Calculated properties

[PBEsol] AlSb in F-43m: ρ_calc = 4.208 g/cm3, avg. NN distance rNN = 2.671 Å, a = 6.169 Å, mean bond length between the Al site and its 4 nearest neighbours = 2.671 Å [experiment: density 4.2 g/cm³ (zincblende), a = 6.13 Å (zincblende, 293 K)]
[PBEsol] HgLu2O4 in I4/mmm: ρ_calc = 9.651 g/cm3, avg. NN distance rNN = 2.024 Å, a = 4.234 Å, unit cell dimension c = 11.80 Å, mean bond length between the Hg site and its 6 nearest neighbours = 2.206 Å
[rev-vdW-DF2] CdSn2MgO4 in P4mm: ρ_calc = 5.315 g/cm3, avg. NN distance rNN = 2.173 Å, a = 4.022 Å, unit cell dimension c = 8.461 Å, mean bond length between the Mg site and its 4 nearest neighbours = 2.017 Å
[LDA] Ga2TaNbO8 in I-4m2, No. 119: ρ_calc = 6.927 g/cm3, avg. NN distance rNN = 1.832 Å, a = 6.391 Å, unit cell dimension c = 6.354 Å, mean bond length between the Ga site and its 4 nearest neighbours = 1.797 Å
[PBEsol] CdSO3 in P21/m: ρ_calc = 5.094 g/cm3, avg. NN distance rNN = 1.689 Å, a = 4.170 Å, cell length b = 5.204 Å, unit cell dimension c = 6.039 Å, ∠(a, c) of the conventional cell = 106.8 °
[PBEsol] Sn3PbTe4 in Pm-3m, No. 221: ρ_calc = 7.052 g/cm3, avg. NN distance rNN = 3.162 Å, a = 6.323 Å, mean bond length between the Te site and its 6 nearest neighbours = 3.162 Å
[PBE] CdZn5O6 in Cm: ρ_calc = 5.694 g/cm3, avg. NN distance rNN = 2.010 Å, a = 12.25 Å, cell length b = 3.325 Å, unit cell dimension c = 7.922 Å, ∠(a, c) of the conventional cell = 104.7 °
[PBE] Fe5NiO8 in F-43m: ρ_calc = 5.277 g/cm3, avg. NN distance rNN = 1.934 Å, a = 8.370 Å, mean bond length between the Ni site and its 4 nearest neighbours = 1.899 Å
[PBEsol] HfTa2O6 in P-3m1, No. 164: ρ_calc = 11.52 g/cm3, avg. NN distance rNN = 2.125 Å, a = 3.590 Å, unit cell dimension c = 8.217 Å, mean bond length between the Ta site and its 8 nearest neighbours = 2.145 Å
[rev-vdW-DF2] Sc2Ge2Te5 in P-3m1, No. 164, P-3m1 chemical order, 0% hetero-pairs: ρ_calc = 5.847 g/cm3, avg. NN distance rNN = 2.869 Å, a = 4.096 Å, unit cell dimension c = 34.13 Å
[PBE+D3(BJ)] W3ZrSSe7 in P3m1: ρ_calc = 8.295 g/cm3, avg. NN distance rNN = 2.553 Å, a = 3.344 Å, unit cell dimension c = 25.37 Å, mean bond length between the Zr site and its 6 nearest neighbours = 2.638 Å
[PBEsol] Ti3Hf3Al2C4 in P-3m1, No. 164: ρ_calc = 7.835 g/cm3, avg. NN distance rNN = 2.290 Å, a = 3.170 Å, unit cell dimension c = 19.02 Å, mean first-shell distance ⟨R⟩ for the Hf site = 2.253 Å